First-principles data

## exit-channel complex of the gas-phase ZrF4 + AlCl3 → ZrClF3 + AlCl2F ligand exchange, singlet
PBE0-D3(BJ)//ωB97X-D3(BJ) results
remark: not checked against measurements
enthalpy at 298 K relative to the separated reactants: -139.8 kJ/mol

## the product complex of the gas-phase ligand exchange Cu(iPr-amd) + AlH3 → CuH + AlH2(iPr-amd), singlet; iPr-amd: N,N'-diisopropylacetamidinate
r2SCAN-D4//ωB97X-D3(BJ) results
remark: not checked against measurements
enthalpy at 298 K relative to the separated reactants: -303.5 kJ/mol

## the reactant complex of the gas-phase ligand exchange CuCl + Al(N(CH3)2)3 → Cu(N(CH3)2) + Al(N(CH3)2)2Cl, singlet
PW6B95-D3(BJ)//ωB97X-D3(BJ) results
remark: not checked against measurements
enthalpy at 298 K relative to the separated reactants: -163.9 kJ/mol

## reactant complex for MoOF4 + cyclo[NHSiH2NHSiH2] → MoO(NHSiH2NHSiH2F)F3 in the gas phase, singlet; second reactant: a molecular model of a silazane ring of two Si; surface modeled: silicon nitride
PBE0-D3(BJ)//ωB97X-D3(BJ) results
remark: not checked against measurements; a structure keeps a stray imaginary mode
enthalpy at 298 K relative to the separated reactants: -74.7 kJ/mol

## reactant complex of the gas-phase abstraction CuCl + SiCl3 → Cu + SiCl4, doublet
r2SCAN-D4//ωB97X-D3(BJ) results
remark: not checked against measurements
enthalpy at 298 K relative to the separated reactants: -161.1 kJ/mol

## an intermediate of the gas-phase ligand exchange CuI + Zn(C2H5)2 → Cu(C2H5) + Zn(C2H5)I, singlet, with both the old and the new bonds, off the path
PW6B95-D3(BJ)//ωB97X-D3(BJ) results
remark: not checked against measurements
enthalpy at 298 K relative to the separated reactants: -115.6 kJ/mol

## pre-reactive complex for the oxidative addition reaction RhCl(CO)2 + CH3OH → RhH(CH3O)Cl(CO)2 in the gas phase, singlet
PW6B95-D3(BJ)//ωB97X-D3(BJ) results
remark: not checked against measurements
enthalpy at 298 K relative to the separated reactants: -110.7 kJ/mol

## entrance-channel complex of the gas-phase In(CH3)3 + AlH(CH3)2 → InH(CH3)2 + Al(CH3)3 exchange reaction, singlet
ωB97M-V//ωB97X-D3(BJ) results
remark: not checked against measurements
enthalpy at 298 K relative to the separated reactants: -59.3 kJ/mol

## the product complex of the gas-phase ligand exchange RhCl(PF3)2 + AlH3 → RhH(PF3)2 + AlH2Cl, singlet
r2SCAN-D4//ωB97X-D3(BJ) results
remark: not checked against measurements
enthalpy at 298 K relative to the separated reactants: -281.0 kJ/mol

## exit-channel complex of the gas-phase WF6 + Si(NH2)3 → WF5 + SiF(NH2)3 reaction, doublet; second reactant: a molecular model of a K centre, which is a threefold Si with an unpaired electron; surface modeled: silicon nitride
r2SCAN-D4//ωB97X-D3(BJ) results
remark: not checked against measurements; strong spin-orbit coupling is left out
enthalpy at 298 K relative to the separated reactants: -283.0 kJ/mol

## intermediate in the gas-phase formation of MoO2BrCl and AlBrCl2 from MoO2Br2 and AlCl3 via ligand exchange, singlet, with both the old and the new bonds
PBE0-D3(BJ)//ωB97X-D3(BJ) results
remark: not checked against measurements
enthalpy at 298 K relative to the separated reactants: -48.2 kJ/mol

## intermediate in the gas-phase formation of RhH(PF3)2 and BH2Cl from RhCl(PF3)2 and BH3 via ligand exchange, singlet, with both the old and the new bonds
PBE0-D3(BJ)//ωB97X-D3(BJ) results
remark: not checked against measurements
enthalpy at 298 K relative to the separated reactants: -183.7 kJ/mol

## the reactant complex of the gas-phase ligand exchange MoO2Br2 + AlI3 → MoO2BrI + AlBrI2, singlet
PBE0-D3(BJ)//ωB97X-D3(BJ) results
remark: not checked against measurements
enthalpy at 298 K relative to the separated reactants: -81.4 kJ/mol

## exit-channel complex of the gas-phase Al(CH3)2Cl + BH3 → AlH(CH3)Cl + BH2CH3 ligand exchange, singlet
PW6B95-D3(BJ)//ωB97X-D3(BJ) results
remark: not checked against measurements
enthalpy at 298 K relative to the separated reactants: -149.9 kJ/mol

## the product complex of the gas-phase reaction Si(CH3)3(N(CH3)2) + Si(O)(OSiH3)3 → Si(CH3)3(N(CH2)(CH3)) + Si(OH)(OSiH3)3, doublet; second reactant: a molecular model of a non-bridging oxygen, which is an Si-O radical; surface modeled: silica
PW6B95-D3(BJ)//ωB97X-D3(BJ) results
remark: not checked against measurements
enthalpy at 298 K relative to the separated reactants: -174.6 kJ/mol

## an intermediate of the gas-phase ligand exchange ScCp2Cl + AlH3 → ScHCp2 + AlH2Cl, singlet, with both the old and the new bonds
PW6B95-D3(BJ)//ωB97X-D3(BJ) results
remark: not checked against measurements
enthalpy at 298 K relative to the separated reactants: -164.1 kJ/mol

## reactant complex of the gas-phase oxidative addition Rh(MeCp) + NH3 → RhH(MeCp)(NH2), triplet
PBE0-D3(BJ)//ωB97X-D3(BJ) results
remark: not checked against measurements
enthalpy at 298 K relative to the separated reactants: -105.5 kJ/mol

## the reactant complex of the gas-phase abstraction Pt(MeCp)(CH3)3 + H → Pt(MeCp)(CH2)(CH3)2 + H2, doublet
PW6B95-D3(BJ)//ωB97X-D3(BJ) results
remark: not checked against measurements
enthalpy at 298 K relative to the separated reactants: -1.1 kJ/mol

## intermediate in the gas-phase formation of NiH(CH2CHCH2) and AlH2(CH2CHCH2) from Ni(CH2CHCH2)2 and AlH3 via ligand exchange, singlet, with both the old and the new bonds
PW6B95-D3(BJ)//ωB97X-D3(BJ) results
remark: not checked against measurements
enthalpy at 298 K relative to the separated reactants: -99.8 kJ/mol

## product complex of the gas-phase protolysis Ti(N(CH3)2)4 + CH3OH → Ti(N(CH3)2)3(CH3O) + HN(CH3)2, singlet
PW6B95-D3(BJ)//ωB97X-D3(BJ) results
remark: not checked against measurements
enthalpy at 298 K relative to the separated reactants: -98.6 kJ/mol

## the product complex of the gas-phase reaction Al(CH3CH(CH3)O)(CH3)2 + Si(OH)(CH3)(OSiH3)2 → Al(OSi(CH3)(OSiH3)2)(CH3)2 + CH3CH(CH3)OH, singlet; second reactant: a molecular model of a silanol beside a methyl; surface modeled: a low-k organosilicate
ωB97M-V//ωB97X-D3(BJ) results
remark: not checked against measurements
enthalpy at 298 K relative to the separated reactants: -149.0 kJ/mol

## pre-reactive complex for the oxidative addition reaction W(CO)5 + HCl → WHCl(CO)5 in the gas phase, singlet
PW6B95-D3(BJ)//ωB97X-D3(BJ) results
remark: not checked against measurements
enthalpy at 298 K relative to the separated reactants: -59.9 kJ/mol

## pre-reactive complex for the protonolysis reaction ScCl3 + N2H4 → Sc(NH2NH)Cl2 + HCl in the gas phase, singlet
r2SCAN-D4//ωB97X-D3(BJ) results
remark: not checked against measurements
enthalpy at 298 K relative to the separated reactants: -160.7 kJ/mol

## the reactant complex of the gas-phase abstraction TaI5 + SiCl3 → TaI4 + SiCl3I, doublet
PW6B95-D3(BJ)//ωB97X-D3(BJ) results
remark: not checked against measurements; strong spin-orbit coupling is left out
enthalpy at 298 K relative to the separated reactants: -18.3 kJ/mol

## product complex of the gas-phase silylation Mo(CH2CHCH2)Cp(CO)2 + SiH4 → Mo(CH2CHCH2)(SiH3)(CO)2 + CpH, singlet
r2SCAN-D4//ωB97X-D3(BJ) results
remark: not checked against measurements
enthalpy at 298 K relative to the separated reactants: 97.2 kJ/mol

## reactant complex of the gas-phase oxidative addition Rh(Me-amd)(CO) + H2O → RhH(Me-amd)(OH)(CO), singlet; Me-amd: N,N'-dimethylacetamidinate
r2SCAN-D4//ωB97X-D3(BJ) results
remark: not checked against measurements
enthalpy at 298 K relative to the separated reactants: -88.8 kJ/mol

## reactant complex (MoOF4 + SiH(NH2)3 → MoH(OSi(NH2)3)F4, gas phase), singlet; second reactant: a molecular model of a hydride on nitride; surface modeled: silicon nitride
PBE0-D3(BJ)//ωB97X-D3(BJ) results
remark: not checked against measurements
enthalpy at 298 K relative to the separated reactants: -57.9 kJ/mol

## product complex of the gas-phase reaction Si(CH3)3(NHSi(CH3)3) + HOSiH2OSiH2OH → Si(CH3)3(OSiH2OSiH2OH) + Si(CH3)3(NH2), singlet; path: proton relay through the neighboring OH; second reactant: a molecular model of a pair of neighbouring silanols; surface modeled: silica
r2SCAN-D4//ωB97X-D3(BJ) results
remark: not checked against measurements
enthalpy at 298 K relative to the separated reactants: -108.1 kJ/mol

## reactant complex of the gas-phase reaction HfCp2Cl2 + Si(NH2)4 → Hf(NHSi(NH2)3)CpCl2 + CpH, singlet; second reactant: a molecular model of an amino group; surface modeled: silicon nitride
r2SCAN-D4//ωB97X-D3(BJ) results
remark: not checked against measurements
enthalpy at 298 K relative to the separated reactants: -21.3 kJ/mol

## the reactant complex of the gas-phase ligand exchange MoF5 + Al(CH3)2Cl → MoClF4 + Al(CH3)2F, doublet
PBE0-D3(BJ)//ωB97X-D3(BJ) (ωB97X-V for some structures) results
remark: not checked against measurements
enthalpy at 298 K relative to the separated reactants: -114.8 kJ/mol

## reactant complex of the gas-phase reaction MoO2Br2 + cyclo[NHSiH2NHSiH2] → MoO2(cyclo[NSiH2NHSiH2])Br + HBr, singlet; second reactant: a molecular model of a silazane ring of two Si; surface modeled: silicon nitride
r2SCAN-D4//ωB97X-D3(BJ) results
remark: not checked against measurements; a structure keeps a stray imaginary mode
enthalpy at 298 K relative to the separated reactants: -48.2 kJ/mol

## reactant complex of the gas-phase abstraction Ru(C6H6)(chd) + H → Ru(cyclo[CH2CHCHCHCHCH])(C6H6) + H2, doublet; chd: 1,3-cyclohexadiene
r2SCAN-D4//ωB97X-D3(BJ) results
remark: not checked against measurements
enthalpy at 298 K relative to the separated reactants: -77.9 kJ/mol